DFT results

Task: estimate the DFT (PBE) result for Ta2O5 in Pmmn (-0.5% biaxial strain in the (100) plane).
Answer: first-shell Ta bond distance (max.) 2.211 Å and (100) out-of-plane strain 0.387 %